Simulation summary

WOCl4 (space group #79); r²SCAN+rVV10; lowest Γ-point phonon frequency excluding acoustic modes (imaginary reported as negative) 85.32 cm⁻¹
Sr2CuAl (space group #160); hybrid DFT (HSE06); formation energy from the elements -0.12 eV per atom